Simulation summary

Ag₂Cu₃PdSn₂ (Pm); PET-OMat-S (machine-learned potential); energy of formation -0.07 eV per atom
AsClGa₂ (P6̄m2); MACE-MPA-0 (machine-learned potential) (remark: doubtful: it includes the strain energy of another functional's geometry); energy of formation -0.29 eV per atom
Ga₄In₃P₇ (R3m); DFT (PBE) (remark: doubtful: it includes the strain energy of another functional's geometry); energy of formation -0.29 eV per atom
Co₂NbNi (Pmm2); DFT (PBE); energy of formation -0.06 eV per atom
CdZn3O4 (P3m1); DFT (PBEsol); energy of formation -1.34 eV per atom
CSi₃Sn₂ (P3m1); DFT-LDA; energy of formation 0.64 eV per atom
In2NAs (Pm); DFT (PBEsol); energy of formation 0.08 eV per atom
Ti3VS5Se3 (P3m1); DFT (PBE) (remark: doubtful: it includes the strain energy of another functional's geometry); energy of formation -1.04 eV per atom
S₃SeW₂ (Pm); DFT (PBE) (remark: doubtful: it includes the strain energy of another functional's geometry); energy of formation -0.77 eV per atom
cubic cadmium fluoride; PET-MAD-S 1.6 (machine-learned potential); energy of formation -2.52 eV per atom [experiment: formation enthalpy = -690 kJ/mol (298 K)]
KCuMoN2 (P-4m2); PET-OMat-S (machine-learned potential); energy of formation 0.02 eV per atom
dinickel germanide (P6₃/mmc); PW91 (remark: doubtful: it includes the strain energy of another functional's geometry); energy of formation -0.20 eV per atom [experiment: Ni2Ge (Pnma): formation enthalpy = -110.1 kJ/mol]
hexagonal BaZrSe3 (P63/mmc); optB86b-vdW (remark: doubtful: it includes the strain energy of another functional's geometry); energy of formation -1.66 eV per atom
NiPdRuSi₆ (Imm2); r2SCAN meta-GGA; energy of formation -0.31 eV per atom
O₈ScTa₂Y (C2); DFT-LDA; energy of formation -3.61 eV per atom
AlN₅Sc₂Y₂ (R3m); DFT (PBEsol); energy of formation -1.75 eV per atom